When KBaBi (F-43m) is calculated with PET-MAD-S 1.6+D3(BJ) (machine-learned potential), the volume per atom is 47.8 Å^3/atom.